Relaxed structures from a DFT study of an adlayer of atomic C on Ir(100)

They can include metastable forms and reference structures, such as a clean host or a free molecule. Learned potentials proposed many of the starting structures, and made any amorphous part.

A slab (C8Ir80), relaxed in rev-vdW-DF2 with the first 48 atoms held:
88
Lattice="10.9144 0 0 0 10.9144 0 0 0 22.5" pbc="T T F"
Ir 0 0 6
Ir 2.729 0 6
Ir 5.457 0 6
Ir 8.186 0 6
Ir 0 2.729 6
Ir 2.729 2.729 6
Ir 5.457 2.729 6
Ir 8.186 2.729 6
Ir 0 5.457 6
Ir 2.729 5.457 6
Ir 5.457 5.457 6
Ir 8.186 5.457 6
Ir 0 8.186 6
Ir 2.729 8.186 6
Ir 5.457 8.186 6
Ir 8.186 8.186 6
Ir 1.364 1.364 7.929
Ir 4.093 1.364 7.929
Ir 6.822 1.364 7.929
Ir 9.55 1.364 7.929
Ir 1.364 4.093 7.929
Ir 4.093 4.093 7.929
Ir 6.822 4.093 7.929
Ir 9.55 4.093 7.929
Ir 1.364 6.822 7.929
Ir 4.093 6.822 7.929
Ir 6.822 6.822 7.929
Ir 9.55 6.822 7.929
Ir 1.364 9.55 7.929
Ir 4.093 9.55 7.929
Ir 6.822 9.55 7.929
Ir 9.55 9.55 7.929
Ir 0 0 9.859
Ir 2.729 0 9.859
Ir 5.457 0 9.859
Ir 8.186 0 9.859
Ir 0 2.729 9.859
Ir 2.729 2.729 9.859
Ir 5.457 2.729 9.859
Ir 8.186 2.729 9.859
Ir 0 5.457 9.859
Ir 2.729 5.457 9.859
Ir 5.457 5.457 9.859
Ir 8.186 5.457 9.859
Ir 0 8.186 9.859
Ir 2.729 8.186 9.859
Ir 5.457 8.186 9.859
Ir 8.186 8.186 9.859
Ir 1.365 1.364 11.774
Ir 4.093 1.364 11.772
Ir 6.822 1.365 11.774
Ir 9.55 1.364 11.772
Ir 1.364 4.093 11.772
Ir 4.093 4.093 11.774
Ir 6.821 4.093 11.772
Ir 9.55 4.093 11.774
Ir 1.365 6.821 11.774
Ir 4.093 6.821 11.772
Ir 6.822 6.822 11.774
Ir 9.55 6.821 11.772
Ir 1.364 9.55 11.772
Ir 4.093 9.55 11.774
Ir 6.822 9.55 11.772
Ir 9.55 9.55 11.774
Ir 0.001 -0.001 13.773
Ir 2.73 0 13.772
Ir 5.459 0 13.773
Ir 8.187 0.001 13.772
Ir 0.001 2.729 13.773
Ir 2.73 2.728 13.773
Ir 5.458 2.729 13.773
Ir 8.187 2.728 13.774
Ir 0.001 5.457 13.773
Ir 2.73 5.457 13.773
Ir 5.459 5.457 13.773
Ir 8.187 5.458 13.773
Ir 0.002 8.186 13.772
Ir 2.73 8.185 13.773
Ir 5.459 8.186 13.773
Ir 8.188 8.186 13.773
C 1.364 1.364 14.444
C 6.821 1.365 14.444
C 4.092 4.093 14.445
C 9.549 4.093 14.445
C 1.364 6.822 14.444
C 6.821 6.822 14.444
C 4.092 9.55 14.444
C 9.55 9.55 14.445

A slab (C8Ir80), relaxed in rev-vdW-DF2 with the first 48 atoms held:
88
Lattice="10.9144 0 0 0 10.9144 0 0 0 22.5" pbc="T T F"
Ir 0 0 6
Ir 2.729 0 6
Ir 5.457 0 6
Ir 8.186 0 6
Ir 0 2.729 6
Ir 2.729 2.729 6
Ir 5.457 2.729 6
Ir 8.186 2.729 6
Ir 0 5.457 6
Ir 2.729 5.457 6
Ir 5.457 5.457 6
Ir 8.186 5.457 6
Ir 0 8.186 6
Ir 2.729 8.186 6
Ir 5.457 8.186 6
Ir 8.186 8.186 6
Ir 1.364 1.364 7.929
Ir 4.093 1.364 7.929
Ir 6.822 1.364 7.929
Ir 9.55 1.364 7.929
Ir 1.364 4.093 7.929
Ir 4.093 4.093 7.929
Ir 6.822 4.093 7.929
Ir 9.55 4.093 7.929
Ir 1.364 6.822 7.929
Ir 4.093 6.822 7.929
Ir 6.822 6.822 7.929
Ir 9.55 6.822 7.929
Ir 1.364 9.55 7.929
Ir 4.093 9.55 7.929
Ir 6.822 9.55 7.929
Ir 9.55 9.55 7.929
Ir 0 0 9.859
Ir 2.729 0 9.859
Ir 5.457 0 9.859
Ir 8.186 0 9.859
Ir 0 2.729 9.859
Ir 2.729 2.729 9.859
Ir 5.457 2.729 9.859
Ir 8.186 2.729 9.859
Ir 0 5.457 9.859
Ir 2.729 5.457 9.859
Ir 5.457 5.457 9.859
Ir 8.186 5.457 9.859
Ir 0 8.186 9.859
Ir 2.729 8.186 9.859
Ir 5.457 8.186 9.859
Ir 8.186 8.186 9.859
Ir 1.364 1.38 11.747
Ir 6.821 1.38 11.747
Ir 4.093 4.077 11.747
Ir 9.55 4.077 11.747
Ir 4.093 6.837 11.747
Ir 9.55 6.837 11.747
Ir 1.364 9.534 11.747
Ir 6.822 9.534 11.747
Ir 4.093 1.334 11.793
Ir 9.55 1.335 11.793
Ir 1.364 4.123 11.793
Ir 6.821 4.123 11.793
Ir 1.365 6.792 11.793
Ir 6.822 6.792 11.793
Ir 4.093 9.58 11.793
Ir 9.55 9.58 11.793
Ir 5.447 -0.001 13.818
Ir 8.197 0 13.818
Ir 10.904 0.002 13.818
Ir 2.728 2.728 13.763
Ir 5.457 2.727 13.763
Ir 8.185 2.728 13.763
Ir 10.913 2.731 13.763
Ir 0.011 5.458 13.818
Ir 2.718 5.457 13.818
Ir 5.468 5.457 13.818
Ir 8.175 5.456 13.818
Ir 0.001 8.188 13.763
Ir 2.729 8.185 13.763
Ir 5.457 8.185 13.763
Ir 8.186 8.186 13.763
Ir 2.739 10.913 13.818
C 1.363 1.411 14.425
C 6.822 1.411 14.428
C 4.093 4.046 14.426
C 9.549 4.046 14.429
C 4.093 6.869 14.428
C 9.551 6.869 14.425
C 1.365 9.503 14.427
C 6.821 9.502 14.426

A slab (C10Ir80), relaxed in rev-vdW-DF2 with the first 48 atoms held:
90
Lattice="10.9144 0 0 0 10.9144 0 0 0 22.5" pbc="T T F"
Ir 0 0 6
Ir 2.729 0 6
Ir 5.457 0 6
Ir 8.186 0 6
Ir 0 2.729 6
Ir 2.729 2.729 6
Ir 5.457 2.729 6
Ir 8.186 2.729 6
Ir 0 5.457 6
Ir 2.729 5.457 6
Ir 5.457 5.457 6
Ir 8.186 5.457 6
Ir 0 8.186 6
Ir 2.729 8.186 6
Ir 5.457 8.186 6
Ir 8.186 8.186 6
Ir 1.364 1.364 7.929
Ir 4.093 1.364 7.929
Ir 6.822 1.364 7.929
Ir 9.55 1.364 7.929
Ir 1.364 4.093 7.929
Ir 4.093 4.093 7.929
Ir 6.822 4.093 7.929
Ir 9.55 4.093 7.929
Ir 1.364 6.822 7.929
Ir 4.093 6.822 7.929
Ir 6.822 6.822 7.929
Ir 9.55 6.822 7.929
Ir 1.364 9.55 7.929
Ir 4.093 9.55 7.929
Ir 6.822 9.55 7.929
Ir 9.55 9.55 7.929
Ir 0 0 9.859
Ir 2.729 0 9.859
Ir 5.457 0 9.859
Ir 8.186 0 9.859
Ir 0 2.729 9.859
Ir 2.729 2.729 9.859
Ir 5.457 2.729 9.859
Ir 8.186 2.729 9.859
Ir 0 5.457 9.859
Ir 2.729 5.457 9.859
Ir 5.457 5.457 9.859
Ir 8.186 5.457 9.859
Ir 0 8.186 9.859
Ir 2.729 8.186 9.859
Ir 5.457 8.186 9.859
Ir 8.186 8.186 9.859
Ir 9.577 1.392 11.678
Ir 1.337 4.066 11.678
Ir 1.384 1.344 11.802
Ir 4.09 1.365 11.779
Ir 6.826 1.371 11.782
Ir 4.089 4.087 11.782
Ir 6.824 4.093 11.78
Ir 9.529 4.114 11.804
Ir 1.358 6.817 11.782
Ir 4.089 6.818 11.771
Ir 6.82 6.823 11.758
Ir 9.55 6.819 11.78
Ir 4.094 9.549 11.758
Ir 1.364 9.553 11.779
Ir 6.825 9.554 11.771
Ir 9.556 9.555 11.781
C 9.676 1.496 13.624
C 1.233 3.967 13.624
Ir 5.477 0 13.785
Ir 5.457 2.729 13.791
Ir 5.434 5.457 13.785
Ir 8.16 5.483 13.803
Ir 0 8.186 13.791
Ir 2.728 8.166 13.785
Ir 5.457 8.186 13.773
Ir 8.186 8.21 13.785
Ir 2.751 10.892 13.803
Ir 8.195 0.014 13.869
Ir 2.715 5.447 13.869
Ir 2.731 2.669 13.99
Ir 8.181 2.793 13.999
Ir 10.85 5.462 13.999
Ir 0.059 10.912 13.989
C 6.728 1.353 14.532
C 4.183 4.105 14.53
C 6.799 6.844 14.457
C 1.376 6.915 14.532
C 4.113 9.53 14.456
C 9.538 9.46 14.53
Ir 0 2.729 14.61
C 1.526 1.202 14.747
C 9.383 4.26 14.751

A slab (C10Ir80), relaxed in rev-vdW-DF2 with the first 48 atoms held:
90
Lattice="10.9144 0 0 0 10.9144 0 0 0 22.5" pbc="T T F"
Ir 0 0 6
Ir 2.729 0 6
Ir 5.457 0 6
Ir 8.186 0 6
Ir 0 2.729 6
Ir 2.729 2.729 6
Ir 5.457 2.729 6
Ir 8.186 2.729 6
Ir 0 5.457 6
Ir 2.729 5.457 6
Ir 5.457 5.457 6
Ir 8.186 5.457 6
Ir 0 8.186 6
Ir 2.729 8.186 6
Ir 5.457 8.186 6
Ir 8.186 8.186 6
Ir 1.364 1.364 7.929
Ir 4.093 1.364 7.929
Ir 6.822 1.364 7.929
Ir 9.55 1.364 7.929
Ir 1.364 4.093 7.929
Ir 4.093 4.093 7.929
Ir 6.822 4.093 7.929
Ir 9.55 4.093 7.929
Ir 1.364 6.822 7.929
Ir 4.093 6.822 7.929
Ir 6.822 6.822 7.929
Ir 9.55 6.822 7.929
Ir 1.364 9.55 7.929
Ir 4.093 9.55 7.929
Ir 6.822 9.55 7.929
Ir 9.55 9.55 7.929
Ir 0 0 9.859
Ir 2.729 0 9.859
Ir 5.457 0 9.859
Ir 8.186 0 9.859
Ir 0 2.729 9.859
Ir 2.729 2.729 9.859
Ir 5.457 2.729 9.859
Ir 8.186 2.729 9.859
Ir 0 5.457 9.859
Ir 2.729 5.457 9.859
Ir 5.457 5.457 9.859
Ir 8.186 5.457 9.859
Ir 0 8.186 9.859
Ir 2.729 8.186 9.859
Ir 5.457 8.186 9.859
Ir 8.186 8.186 9.859
Ir 9.55 1.364 11.663
Ir 4.093 6.822 11.663
Ir 1.373 1.364 11.788
Ir 4.093 1.364 11.768
Ir 6.812 1.364 11.788
Ir 1.364 4.093 11.777
Ir 4.093 4.084 11.787
Ir 6.822 4.093 11.777
Ir 9.55 4.102 11.788
Ir 1.355 6.821 11.788
Ir 6.831 6.822 11.787
Ir 9.55 6.822 11.768
Ir 9.55 9.541 11.787
Ir 1.364 9.55 11.777
Ir 4.093 9.559 11.788
Ir 6.822 9.55 11.777
C 9.55 1.364 13.641
C 4.093 6.822 13.641
Ir 2.729 0.001 13.801
Ir 5.456 0.001 13.802
Ir 2.73 2.728 13.802
Ir 5.456 2.728 13.801
Ir 8.187 5.458 13.801
Ir 10.913 5.458 13.802
Ir -0.001 8.185 13.801
Ir 8.187 8.185 13.802
Ir 0.043 2.771 13.941
Ir 8.143 2.771 13.941
Ir 2.686 5.415 13.941
Ir 5.5 5.415 13.941
Ir 2.686 8.228 13.941
Ir 5.5 8.228 13.941
Ir 0.042 10.872 13.941
Ir 8.143 10.872 13.941
C 1.47 1.364 14.563
C 6.715 1.364 14.564
C 4.093 3.987 14.564
C 9.55 4.199 14.564
C 1.258 6.822 14.564
C 6.928 6.822 14.563
C 9.55 9.444 14.564
C 4.093 9.656 14.564

A slab (C10Ir80), relaxed in rev-vdW-DF2 with the first 48 atoms held:
90
Lattice="10.9144 0 0 0 10.9144 0 0 0 22.5" pbc="T T F"
Ir 0 0 6
Ir 2.729 0 6
Ir 5.457 0 6
Ir 8.186 0 6
Ir 0 2.729 6
Ir 2.729 2.729 6
Ir 5.457 2.729 6
Ir 8.186 2.729 6
Ir 0 5.457 6
Ir 2.729 5.457 6
Ir 5.457 5.457 6
Ir 8.186 5.457 6
Ir 0 8.186 6
Ir 2.729 8.186 6
Ir 5.457 8.186 6
Ir 8.186 8.186 6
Ir 1.364 1.364 7.929
Ir 4.093 1.364 7.929
Ir 6.822 1.364 7.929
Ir 9.55 1.364 7.929
Ir 1.364 4.093 7.929
Ir 4.093 4.093 7.929
Ir 6.822 4.093 7.929
Ir 9.55 4.093 7.929
Ir 1.364 6.822 7.929
Ir 4.093 6.822 7.929
Ir 6.822 6.822 7.929
Ir 9.55 6.822 7.929
Ir 1.364 9.55 7.929
Ir 4.093 9.55 7.929
Ir 6.822 9.55 7.929
Ir 9.55 9.55 7.929
Ir 0 0 9.859
Ir 2.729 0 9.859
Ir 5.457 0 9.859
Ir 8.186 0 9.859
Ir 0 2.729 9.859
Ir 2.729 2.729 9.859
Ir 5.457 2.729 9.859
Ir 8.186 2.729 9.859
Ir 0 5.457 9.859
Ir 2.729 5.457 9.859
Ir 5.457 5.457 9.859
Ir 8.186 5.457 9.859
Ir 0 8.186 9.859
Ir 2.729 8.186 9.859
Ir 5.457 8.186 9.859
Ir 8.186 8.186 9.859
Ir 6.794 9.595 11.739
Ir 1.371 1.369 11.764
Ir 4.153 1.357 11.777
Ir 6.834 1.367 11.797
Ir 9.542 1.363 11.809
Ir 1.375 4.083 11.778
Ir 4.08 4.107 11.752
Ir 6.783 4.114 11.796
Ir 9.542 4.077 11.788
Ir 1.362 6.821 11.763
Ir 4.095 6.824 11.778
Ir 6.821 6.805 11.772
Ir 9.542 6.812 11.774
Ir 4.081 9.541 11.765
Ir 9.562 9.545 11.758
Ir 1.377 9.558 11.772
C 6.695 2.759 13.213
C 4.479 1.335 13.741
C 6.675 9.791 13.739
Ir 2.767 0.013 13.85
Ir 0.121 2.709 13.787
Ir 2.849 2.766 13.831
Ir 5.443 5.401 13.801
Ir 10.903 5.43 13.779
Ir 2.728 5.462 13.787
Ir 8.202 5.451 13.793
Ir 2.738 8.21 13.808
Ir 8.198 8.177 13.842
Ir 10.897 8.182 13.771
Ir 0.055 10.905 13.784
Ir 8.266 0.037 13.865
Ir 5.444 8.157 13.877
Ir 8.372 2.661 14.18
C 1.355 6.807 14.409
C 1.358 1.362 14.498
C 6.833 6.747 14.458
C 9.633 9.567 14.502
C 9.61 4.115 14.565
C 4.067 4.224 14.649
Ir 5.473 2.742 14.708
C 3.929 9.412 14.756
Ir 5.362 10.804 14.758

A slab (C10Ir80), relaxed in rev-vdW-DF2 with the first 48 atoms held:
90
Lattice="10.9144 0 0 0 10.9144 0 0 0 22.5" pbc="T T F"
Ir 0 0 6
Ir 2.729 0 6
Ir 5.457 0 6
Ir 8.186 0 6
Ir 0 2.729 6
Ir 2.729 2.729 6
Ir 5.457 2.729 6
Ir 8.186 2.729 6
Ir 0 5.457 6
Ir 2.729 5.457 6
Ir 5.457 5.457 6
Ir 8.186 5.457 6
Ir 0 8.186 6
Ir 2.729 8.186 6
Ir 5.457 8.186 6
Ir 8.186 8.186 6
Ir 1.364 1.364 7.929
Ir 4.093 1.364 7.929
Ir 6.822 1.364 7.929
Ir 9.55 1.364 7.929
Ir 1.364 4.093 7.929
Ir 4.093 4.093 7.929
Ir 6.822 4.093 7.929
Ir 9.55 4.093 7.929
Ir 1.364 6.822 7.929
Ir 4.093 6.822 7.929
Ir 6.822 6.822 7.929
Ir 9.55 6.822 7.929
Ir 1.364 9.55 7.929
Ir 4.093 9.55 7.929
Ir 6.822 9.55 7.929
Ir 9.55 9.55 7.929
Ir 0 0 9.859
Ir 2.729 0 9.859
Ir 5.457 0 9.859
Ir 8.186 0 9.859
Ir 0 2.729 9.859
Ir 2.729 2.729 9.859
Ir 5.457 2.729 9.859
Ir 8.186 2.729 9.859
Ir 0 5.457 9.859
Ir 2.729 5.457 9.859
Ir 5.457 5.457 9.859
Ir 8.186 5.457 9.859
Ir 0 8.186 9.859
Ir 2.729 8.186 9.859
Ir 5.457 8.186 9.859
Ir 8.186 8.186 9.859
Ir 6.821 9.549 11.67
Ir 6.823 1.334 11.807
Ir 1.365 1.381 11.788
Ir 4.106 1.371 11.797
Ir 9.538 1.372 11.796
Ir 1.364 4.097 11.775
Ir 4.09 4.086 11.767
Ir 6.823 4.122 11.771
Ir 9.554 4.087 11.766
Ir 1.364 6.827 11.757
Ir 4.098 6.808 11.776
Ir 6.821 6.795 11.797
Ir 9.545 6.808 11.776
Ir 1.364 9.553 11.762
Ir 4.095 9.553 11.796
Ir 9.548 9.553 11.796
C 6.829 2.787 13.151
C 6.823 9.508 13.653
Ir 2.742 0.002 13.778
Ir 10.901 0.002 13.778
Ir 2.778 2.742 13.788
Ir 10.858 2.741 13.787
Ir 5.436 5.367 13.809
Ir 8.206 5.365 13.81
Ir 0.004 5.453 13.789
Ir 2.724 5.453 13.788
Ir 2.729 8.178 13.782
Ir 10.912 8.179 13.782
Ir 5.42 8.087 13.93
Ir 8.223 8.085 13.929
Ir 5.418 0.025 13.965
Ir 8.226 0.026 13.964
C 1.363 1.391 14.367
Ir 5.408 2.641 14.475
Ir 8.231 2.639 14.492
C 6.821 6.657 14.514
C 1.363 6.797 14.458
C 3.973 9.526 14.54
C 9.668 9.527 14.54
C 4.01 4.144 14.608
C 9.631 4.144 14.609
C 6.816 1.223 14.963

A slab (C12Ir80), relaxed in rev-vdW-DF2 with the first 48 atoms held:
92
Lattice="10.9144 0 0 0 10.9144 0 0 0 22.5" pbc="T T F"
Ir 0 0 6
Ir 2.729 0 6
Ir 5.457 0 6
Ir 8.186 0 6
Ir 0 2.729 6
Ir 2.729 2.729 6
Ir 5.457 2.729 6
Ir 8.186 2.729 6
Ir 0 5.457 6
Ir 2.729 5.457 6
Ir 5.457 5.457 6
Ir 8.186 5.457 6
Ir 0 8.186 6
Ir 2.729 8.186 6
Ir 5.457 8.186 6
Ir 8.186 8.186 6
Ir 1.364 1.364 7.929
Ir 4.093 1.364 7.929
Ir 6.822 1.364 7.929
Ir 9.55 1.364 7.929
Ir 1.364 4.093 7.929
Ir 4.093 4.093 7.929
Ir 6.822 4.093 7.929
Ir 9.55 4.093 7.929
Ir 1.364 6.822 7.929
Ir 4.093 6.822 7.929
Ir 6.822 6.822 7.929
Ir 9.55 6.822 7.929
Ir 1.364 9.55 7.929
Ir 4.093 9.55 7.929
Ir 6.822 9.55 7.929
Ir 9.55 9.55 7.929
Ir 0 0 9.859
Ir 2.729 0 9.859
Ir 5.457 0 9.859
Ir 8.186 0 9.859
Ir 0 2.729 9.859
Ir 2.729 2.729 9.859
Ir 5.457 2.729 9.859
Ir 8.186 2.729 9.859
Ir 0 5.457 9.859
Ir 2.729 5.457 9.859
Ir 5.457 5.457 9.859
Ir 8.186 5.457 9.859
Ir 0 8.186 9.859
Ir 2.729 8.186 9.859
Ir 5.457 8.186 9.859
Ir 8.186 8.186 9.859
Ir 6.821 4.019 11.745
Ir 4.086 4.094 11.748
Ir 9.556 4.094 11.748
Ir 1.363 6.822 11.741
Ir 4.086 9.549 11.748
Ir 9.556 9.549 11.748
Ir 6.821 9.624 11.745
Ir 1.364 1.364 11.817
Ir 6.821 1.364 11.832
Ir 1.364 4.102 11.779
Ir 4.084 6.822 11.787
Ir 6.821 6.822 11.823
Ir 9.557 6.822 11.787
Ir 1.364 9.541 11.779
Ir 4.12 1.364 11.854
Ir 9.522 1.364 11.854
C 5.452 1.365 13.281
C 8.189 1.365 13.281
C 6.819 3.775 13.713
C 6.82 9.868 13.712
Ir 2.856 2.749 13.803
Ir 10.783 2.749 13.804
Ir 5.432 5.319 13.84
Ir 8.207 5.318 13.841
Ir 2.728 5.457 13.803
Ir 10.911 5.457 13.803
Ir 2.728 8.186 13.803
Ir 10.912 8.186 13.803
Ir 5.432 8.325 13.84
Ir 8.207 8.324 13.841
Ir 2.856 10.894 13.803
Ir 10.783 10.894 13.804
C 1.362 1.364 14.044
C 6.819 6.822 13.988
C 1.361 6.821 14.443
C 3.887 4.176 14.746
C 9.752 4.176 14.746
C 3.887 9.467 14.746
C 9.752 9.467 14.746
Ir 5.419 2.73 14.778
Ir 8.22 2.73 14.777
Ir 5.42 10.913 14.777
Ir 8.22 10.913 14.777
C 6.82 1.365 15.479

A slab (C12Ir80), relaxed in rev-vdW-DF2 with the first 48 atoms held:
92
Lattice="10.9144 0 0 0 10.9144 0 0 0 22.5" pbc="T T F"
Ir 0 0 6
Ir 2.729 0 6
Ir 5.457 0 6
Ir 8.186 0 6
Ir 0 2.729 6
Ir 2.729 2.729 6
Ir 5.457 2.729 6
Ir 8.186 2.729 6
Ir 0 5.457 6
Ir 2.729 5.457 6
Ir 5.457 5.457 6
Ir 8.186 5.457 6
Ir 0 8.186 6
Ir 2.729 8.186 6
Ir 5.457 8.186 6
Ir 8.186 8.186 6
Ir 1.364 1.364 7.929
Ir 4.093 1.364 7.929
Ir 6.822 1.364 7.929
Ir 9.55 1.364 7.929
Ir 1.364 4.093 7.929
Ir 4.093 4.093 7.929
Ir 6.822 4.093 7.929
Ir 9.55 4.093 7.929
Ir 1.364 6.822 7.929
Ir 4.093 6.822 7.929
Ir 6.822 6.822 7.929
Ir 9.55 6.822 7.929
Ir 1.364 9.55 7.929
Ir 4.093 9.55 7.929
Ir 6.822 9.55 7.929
Ir 9.55 9.55 7.929
Ir 0 0 9.859
Ir 2.729 0 9.859
Ir 5.457 0 9.859
Ir 8.186 0 9.859
Ir 0 2.729 9.859
Ir 2.729 2.729 9.859
Ir 5.457 2.729 9.859
Ir 8.186 2.729 9.859
Ir 0 5.457 9.859
Ir 2.729 5.457 9.859
Ir 5.457 5.457 9.859
Ir 8.186 5.457 9.859
Ir 0 8.186 9.859
Ir 2.729 8.186 9.859
Ir 5.457 8.186 9.859
Ir 8.186 8.186 9.859
Ir 4.096 4.09 11.749
Ir 9.563 4.097 11.745
Ir 1.364 6.822 11.739
Ir 4.089 9.538 11.745
Ir 9.56 9.541 11.747
Ir 4.106 1.348 11.835
Ir 1.388 1.364 11.827
Ir 6.826 1.36 11.838
Ir 9.472 1.354 11.758
Ir 1.37 4.101 11.781
Ir 6.838 4.08 11.835
Ir 4.085 6.816 11.781
Ir 6.822 6.798 11.827
Ir 9.561 6.817 11.783
Ir 1.369 9.54 11.783
Ir 6.832 9.629 11.759
C 5.406 1.226 13.264
C 6.961 2.781 13.264
C 9.236 1.296 13.723
C 6.89 9.864 13.724
Ir 10.796 2.733 13.829
Ir 2.885 2.763 13.804
Ir 5.423 5.302 13.803
Ir 8.222 5.3 13.813
Ir 0.011 5.449 13.802
Ir 2.73 5.456 13.802
Ir 0.005 8.181 13.8
Ir 2.737 8.176 13.802
Ir 5.453 8.305 13.829
Ir 2.888 10.879 13.813
Ir 8.207 8.282 13.858
Ir 10.819 10.895 13.857
C 1.435 1.371 14.032
C 6.815 6.751 14.031
C 1.384 6.803 14.451
Ir 5.463 2.723 14.67
C 3.978 4.209 14.726
C 9.675 4.257 14.738
C 3.93 9.425 14.738
Ir 8.228 2.721 14.796
C 9.729 9.371 14.763
Ir 5.465 10.873 14.796
Ir 8.24 10.86 14.88
C 6.807 1.38 15.477

A slab (C12Ir80), relaxed in rev-vdW-DF2 with the first 48 atoms held:
92
Lattice="10.9144 0 0 0 10.9144 0 0 0 22.5" pbc="T T F"
Ir 0 0 6
Ir 2.729 0 6
Ir 5.457 0 6
Ir 8.186 0 6
Ir 0 2.729 6
Ir 2.729 2.729 6
Ir 5.457 2.729 6
Ir 8.186 2.729 6
Ir 0 5.457 6
Ir 2.729 5.457 6
Ir 5.457 5.457 6
Ir 8.186 5.457 6
Ir 0 8.186 6
Ir 2.729 8.186 6
Ir 5.457 8.186 6
Ir 8.186 8.186 6
Ir 1.364 1.364 7.929
Ir 4.093 1.364 7.929
Ir 6.822 1.364 7.929
Ir 9.55 1.364 7.929
Ir 1.364 4.093 7.929
Ir 4.093 4.093 7.929
Ir 6.822 4.093 7.929
Ir 9.55 4.093 7.929
Ir 1.364 6.822 7.929
Ir 4.093 6.822 7.929
Ir 6.822 6.822 7.929
Ir 9.55 6.822 7.929
Ir 1.364 9.55 7.929
Ir 4.093 9.55 7.929
Ir 6.822 9.55 7.929
Ir 9.55 9.55 7.929
Ir 0 0 9.859
Ir 2.729 0 9.859
Ir 5.457 0 9.859
Ir 8.186 0 9.859
Ir 0 2.729 9.859
Ir 2.729 2.729 9.859
Ir 5.457 2.729 9.859
Ir 8.186 2.729 9.859
Ir 0 5.457 9.859
Ir 2.729 5.457 9.859
Ir 5.457 5.457 9.859
Ir 8.186 5.457 9.859
Ir 0 8.186 9.859
Ir 2.729 8.186 9.859
Ir 5.457 8.186 9.859
Ir 8.186 8.186 9.859
Ir 6.821 1.401 11.731
Ir 4.091 4.098 11.748
Ir 9.552 4.098 11.748
Ir 1.364 6.823 11.75
Ir 4.087 9.543 11.742
Ir 9.556 9.542 11.742
Ir 1.364 1.365 11.832
Ir 4.174 1.353 11.751
Ir 9.469 1.353 11.751
Ir 1.364 4.102 11.786
Ir 4.083 6.82 11.783
Ir 6.821 6.804 11.833
Ir 9.559 6.82 11.783
Ir 1.364 9.542 11.791
Ir 6.821 9.656 11.766
Ir 6.821 4.073 11.863
C 6.821 2.665 13.239
C 4.465 1.305 13.702
C 9.177 1.304 13.702
C 6.821 9.992 13.707
Ir 2.895 2.732 13.827
Ir 10.747 2.732 13.827
Ir 5.439 5.285 13.805
Ir 8.202 5.284 13.805
Ir -0.001 5.449 13.81
Ir 2.728 5.45 13.81
Ir 2.732 8.181 13.811
Ir 10.909 8.181 13.811
Ir 5.463 8.345 13.828
Ir 8.179 8.345 13.828
Ir 2.881 10.899 13.849
Ir 10.761 10.899 13.849
C 1.363 1.369 13.978
C 6.821 6.781 13.988
C 1.363 6.801 14.45
C 3.998 4.261 14.74
C 9.644 4.261 14.74
Ir 5.463 2.727 14.766
Ir 8.178 2.727 14.766
C 3.952 9.365 14.764
C 9.69 9.365 14.764
Ir 5.439 10.876 14.898
Ir 8.203 10.875 14.898
C 6.821 1.391 15.536

A slab (C14Ir80), relaxed in rev-vdW-DF2 with the first 48 atoms held:
94
Lattice="10.9144 0 0 0 10.9144 0 0 0 22.5" pbc="T T F"
Ir 0 0 6
Ir 2.729 0 6
Ir 5.457 0 6
Ir 8.186 0 6
Ir 0 2.729 6
Ir 2.729 2.729 6
Ir 5.457 2.729 6
Ir 8.186 2.729 6
Ir 0 5.457 6
Ir 2.729 5.457 6
Ir 5.457 5.457 6
Ir 8.186 5.457 6
Ir 0 8.186 6
Ir 2.729 8.186 6
Ir 5.457 8.186 6
Ir 8.186 8.186 6
Ir 1.364 1.364 7.929
Ir 4.093 1.364 7.929
Ir 6.822 1.364 7.929
Ir 9.55 1.364 7.929
Ir 1.364 4.093 7.929
Ir 4.093 4.093 7.929
Ir 6.822 4.093 7.929
Ir 9.55 4.093 7.929
Ir 1.364 6.822 7.929
Ir 4.093 6.822 7.929
Ir 6.822 6.822 7.929
Ir 9.55 6.822 7.929
Ir 1.364 9.55 7.929
Ir 4.093 9.55 7.929
Ir 6.822 9.55 7.929
Ir 9.55 9.55 7.929
Ir 0 0 9.859
Ir 2.729 0 9.859
Ir 5.457 0 9.859
Ir 8.186 0 9.859
Ir 0 2.729 9.859
Ir 2.729 2.729 9.859
Ir 5.457 2.729 9.859
Ir 8.186 2.729 9.859
Ir 0 5.457 9.859
Ir 2.729 5.457 9.859
Ir 5.457 5.457 9.859
Ir 8.186 5.457 9.859
Ir 0 8.186 9.859
Ir 2.729 8.186 9.859
Ir 5.457 8.186 9.859
Ir 8.186 8.186 9.859
Ir 6.778 1.359 11.736
Ir 1.396 4.123 11.716
Ir 4.114 4.084 11.741
Ir 9.552 4.098 11.734
Ir 4.064 6.789 11.707
Ir 9.567 9.544 11.731
Ir 6.825 9.626 11.743
Ir 9.435 1.382 11.765
Ir 6.814 4.009 11.752
Ir 1.336 6.848 11.773
Ir 9.561 6.813 11.815
Ir 1.373 9.542 11.797
Ir 4.093 9.536 11.754
Ir 1.387 1.354 11.852
Ir 4.12 1.39 11.905
Ir 6.823 6.793 11.871
C 5.534 1.331 13.265
C 3.986 6.55 13.63
C 8.985 1.288 13.671
C 6.796 3.683 13.69
C 1.564 4.232 13.653
C 6.883 9.92 13.687
Ir 10.682 0.093 13.817
Ir 8.163 5.178 13.837
Ir 8.184 8.379 13.827
Ir 2.96 10.896 13.805
C 1.407 1.265 13.937
Ir 10.832 2.828 13.852
Ir 0.024 8.229 13.873
Ir 5.437 8.241 13.918
Ir 2.966 2.746 13.978
Ir 0.06 5.539 14.039
C 6.961 6.792 13.953
Ir 2.724 8.118 14.006
Ir 5.434 5.272 14.263
C 9.649 4.228 14.807
Ir 2.748 5.426 14.761
C 1.234 7.001 14.816
C 9.713 9.448 14.775
C 3.925 9.521 14.818
Ir 5.476 10.849 14.779
Ir 5.539 2.629 14.882
Ir 8.262 2.693 14.877
Ir 8.201 10.873 14.962
C 4.062 3.949 15.216
C 6.832 1.297 15.711
